| Crystal | Space group | System | Theory | Remark | γ_surf [J/m2] | measured |
|---|---|---|---|---|---|---|
| hcp Y | P63/mmc | (11-20) surface, 5.4 Å film | PBEsol | - | 1.1 | - |
| ordered Hf0.5Zr0.5O2(100) | P21, monoclinic | d_slab = 5.1 Å | SevenNet-l3i5 (machine-learned potential) | - | 1.4 | - |
| stishovite (SiO2) | P42/mnm, tetragonal | (100) surface plane, d_slab = 8.4 Å | PBEsol | - | 1.3 | SiO2 (amorphous): mean surface energy 0.26 J/m² (296 K, total surface energy (enthalpy), heat of solution) |
| ordered Sn0.5Si0.5(100) | I-4m2, tetragonal | d_slab = 8.0 Å | SevenNet-0 (machine-learned potential) | - | 0.3 | - |
| MoSi2-type AlCr2(100) | - | d_slab = 4.4 Å | PBEsol | doubtful | 3.3 | - |
| GaCu2BSe4(100) | I-4, tetragonal | d_slab = 5.3 Å | LDA | - | 0.9 | - |
| B11 AgZr(001) | - | d_slab = 13.1 Å | MACE-MPA-0 (machine-learned potential) | - | 2.3 | - |
| MoHfN2(11-20) | P-6m2, hexagonal | d_slab = 8.9 Å | PET-OMAD-S (machine-learned potential) | - | 1.7 | - |
| Fe(111) | Fm-3m, cubic | d_slab = 3.9 Å | EAM (force field) | - | 2.2 | Fe (Im-3m): mean surface energy 2.1 J/m² (generally measured just below the melting point) |
| In2AlAs3 | Imm2 | (100) surface, 4.2 Å film | LDA | doubtful: it includes the strain energy of another functional's geometry | 0.6 | - |
| NbTiGeSi3(100) | C2, monoclinic | d_slab = 8.4 Å | SevenNet-l3i5 (machine-learned potential) | - | 1.7 | - |
| hexagonal ZnSe(10-10) | - | d_slab = 13.8 Å | PBEsol | - | 0.4 | ZnSe (F-43m): surface energy 0.6 J/m² ((110) face, fracture energy, fracture experiments) |